Calculations on the amorphous phase of Ni₃Si (liquid-quenched, without atomic vibrations) with PBEsol + Kubo-Greenwood (remark: the same calculation in r2SCAN missed its lab check on glasses; one sample is partly crystalline; a learned potential made the glass) yield a residual resistivity of 89.6 micro-ohm cm.
With r²SCAN + Kubo-Greenwood on PBEsol geometries, we obtain for randomly placed interstitial H atoms in IrAl (Pm-3m) (2.8 per 100 lattice sites, atoms at rest, averaged over directions) (remark: not checked against measurements; the extrapolation to zero broadening is over 20% unsure; spin-orbit coupling, which is left out, would probably raise it) a residual resistivity ρ_0 of 23.8 micro-ohm cm and a ρ_res/c (c = defect concentration) of 8.4 μΩ cm per % of sites.
Calculations on the amorphous phase of Rh₂₀Si₈₀ (liquid-quenched, without atomic vibrations) with PBEsol + Kubo-Greenwood (remark: the same calculation in r2SCAN missed its lab check on glasses; such Si-rich glasses come out far too low; a learned potential made the glass) yield a residual resistivity of 265 micro-ohm cm.
Calculations on aluminum atoms randomly occupying nickel lattice sites in AlNi (No. 221) (6.1 defects per 100 lattice sites, i.e. 12% of the Ni sublattice, static lattice, directionally averaged) with r²SCAN + Kubo-Greenwood on PBEsol geometries (remark: not checked against measurements) yield a residual resistivity ρ_0 of 15.0 micro-ohm cm and a ρ_res/c (c = defect concentration) of 2.4 μΩ cm per % of sites.
Calculations on randomly distributed O interstitials in VSi₂ (No. 180) (concentration of 3.2 per 100 host sites, no thermal vibrations, isotropic average) with LDA + Kubo-Greenwood on PBEsol geometries (remark: not checked against measurements; the host has few or slow carriers, so it may be off severalfold; the interstitials may not be on their most stable site; another site could change it twofold or more) yield a residual resistivity ρ_0 of 136 micro-ohm cm and a ρ_res/c (c = defect concentration) of 43 μΩ cm per % of sites.
With LDA + Kubo-Greenwood on PBEsol geometries, we obtain for randomly placed interstitial O atoms in Ni2Si (Pnma) (12.0 per 100 lattice sites, atoms at rest, averaged over directions) (remark: not checked against measurements; a cell changed shape, which a film might not allow; not fully relaxed) a residual resistivity ρ_0 of 188 micro-ohm cm and a ρ_res/c (c = defect concentration) of 16 μΩ cm per % of sites.
With PBEsol + Kubo-Greenwood, we obtain for iridium atoms randomly occupying silicon lattice sites in IrSi (No. 62) (12.0 defects per 100 lattice sites, i.e. 24% of the Si sublattice, static lattice, directionally averaged) (remark: not checked against measurements; part may come from the host's own distortion; many defects may have changed form on relaxing; a cell changed shape, which a film might not allow) a residual resistivity ρ_0 of 202 micro-ohm cm and a ρ_res/c (c = defect concentration) of 17 μΩ cm per % of sites.
Calculations on ruthenium atoms randomly occupying silicon lattice sites in RuSi (No. 221) (6.1 defects per 100 lattice sites, i.e. 12% of the Si sublattice, static lattice, directionally averaged) with r²SCAN + Kubo-Greenwood on PBEsol geometries (remark: not checked against measurements) yield a residual resistivity ρ_0 of 176 micro-ohm cm and a ρ_res/c (c = defect concentration) of 29 μΩ cm per % of sites.
With LDA + Kubo-Greenwood on PBEsol geometries, we obtain for calcium atoms randomly occupying aluminum lattice sites in CaAl₄ (No. 139) (6.0 defects per 100 lattice sites, i.e. 8% of the Al sublattice, static lattice, directionally averaged) (remark: not checked against measurements; the lattice partly rebuilt itself on relaxing) a residual resistivity ρ_0 of 136 micro-ohm cm and a ρ_res/c (c = defect concentration) of 23 μΩ cm per % of sites.
With PBEsol + Kubo-Greenwood, we obtain for randomly distributed N interstitials in Ti (No. 194) (concentration of 6.2 per 100 host sites, no thermal vibrations, isotropic average) (remark: not checked against measurements; the extrapolation to zero broadening is over 20% unsure) a residual resistivity ρ_0 of 66.1 micro-ohm cm and a ρ_res/c (c = defect concentration) of 11 μΩ cm per % of sites.
With r²SCAN + Kubo-Greenwood on PBEsol geometries, we obtain for titanium atoms randomly occupying aluminum lattice sites in AlTi₃ (No. 194) (6.2 defects per 100 lattice sites, i.e. 25% of the Al sublattice, static lattice, directionally averaged) (remark: not checked against measurements; unreliable and perhaps mostly an artifact, as the method gives even the perfect crystal a sizable resistivity; the host has few or slow carriers, so it may be off severalfold) a residual resistivity ρ_0 of 154 micro-ohm cm and a ρ_res/c (c = defect concentration) of 25 μΩ cm per % of sites.
With r²SCAN + Kubo-Greenwood on PBEsol geometries, we obtain for boron atoms randomly occupying silicon lattice sites in WSi₂ (No. 139) (5.8 defects per 100 lattice sites, i.e. 9% of the Si sublattice, static lattice, directionally averaged) (remark: not checked against measurements; over 15% unsure, as the sampled cells differ; the extrapolation to zero broadening is over 20% unsure; the host has few or slow carriers, so it may be off severalfold) a residual resistivity ρ_0 of 29.0 micro-ohm cm and a ρ_res/c (c = defect concentration) of 5.0 μΩ cm per % of sites.